DFT results

With r2SCAN meta-GGA, we obtain for a Ga atom (bonded to 4 O; 3.38 Å from the defect) at an O vacancy (charge 0; the missing O was bonded to 3 Ga; nearest metals Ga at 1.4 Å, Ga at 1.7 Å, Ga at 2.3 Å, Ga at 3.3 Å and Ga at 3.4 Å) in amorphous Ga2O3 (remark: such values missed their lab check; a learned potential made the glass; includes a lasting rearrangement of the glass; the sign means little, as η is near 1) a quadrupole coupling C_Q of ⁷¹Ga of 20.1 MHz and a field-gradient asymmetry η of 0.96.

With r2SCAN on HSE06 geometries, we obtain for a F interstitial defect adjacent to an O interstitial defect in zinc-blende SiGe (an ordered alloy, charge 0, spin 1/2, about Cs symmetry, nucleus: Ge with 3 Si at 2.38 to 2.40 Å and 1 O at 2.61 Å, with the most spin) (remark: this charge is never the stable one; sensitive to the k-mesh; the isotropic part lacks core polarization) an isotropic ⁷³Ge hyperfine coupling a of -57.8 MHz and an axial ⁷³Ge hyperfine coupling b (A∥ = a + 2b) of -18.2 MHz.